HSE06 run on hexagonal lanthanum oxide, Hf_La–O_i complex, charge +2, spin 1/2, about C1 symmetry, nucleus: La with 8 O at 2.34 to 3.03 Å, 2.77 Å from the atom with the most spin (remark: the isotropic part lacks core polarization) finished: ¹³⁹La Fermi contact hyperfine coupling = -16.0 MHz, anisotropic ¹³⁹La hyperfine coupling constant b (A∥ = a + 2b) = -1.08 MHz